Computed values

We ran r²SCAN on RbY(SeO3)2 (Pnma, #62) (at a temperature of 300 K) and found that its median group speed of heat-carrying modes in the direction of best heat conduction is 1.7 km s⁻¹ and its τ_median of heat carriers along the axis of largest κ is 4.5 ps.
When alpha-MgCl2 (R-3m) (at 600 K) is calculated with r2SCAN+rVV10, the median group speed of heat-carrying modes in the direction of best heat conduction is 2.7 km s⁻¹ and the τ_median of heat carriers along the axis of largest κ is 1.8 ps.
We ran r²SCAN on CaP2S6 (C2/c, #15) (at a temperature of 300 K) and found that its v_median of heat carriers along the axis of smallest κ is 1.7 km s⁻¹ and its median relaxation time of heat-carrying phonons along the lowest-κ direction is 5.3 ps.
We ran r²SCAN on AgPt2Se3 (P-3m1, #164) (at a temperature of 300 K) and found that its median group speed of heat-carrying modes in the direction of best heat conduction is 1.3 km s⁻¹ and its τ_median of heat carriers along the axis of largest κ is 10 ps.
We ran r2SCAN+rVV10 on TiP2Se6 (R3, #146) (at a temperature of 300 K) and found that its median group speed of heat-carrying modes in the direction of best heat conduction is 1.7 km s⁻¹ and its τ_median of heat carriers along the axis of largest κ is 21 ps.
When AlCrS3 (Cmc2_1, #36) (at a temperature of 300 K) is calculated with r2SCAN+rVV10, the v_median of heat carriers along the axis of smallest κ is 1.9 km s⁻¹ and the median relaxation time of heat-carrying phonons along the lowest-κ direction is 65 ps.
When LaGaOSe2 (Pca2_1, #29) (at a temperature of 600 K) is calculated with r²SCAN, the median group speed of heat-carrying modes in the direction of best heat conduction is 1.5 km s⁻¹ and the τ_median of heat carriers along the axis of largest κ is 7.6 ps.
We ran r2SCAN+rVV10 on BaYCuTe3 (Cmcm, #63) (at a temperature of 300 K) and found that its median group speed of heat-carrying modes in the direction of best heat conduction is 1.4 km s⁻¹ and its τ_median of heat carriers along the axis of largest κ is 10 ps.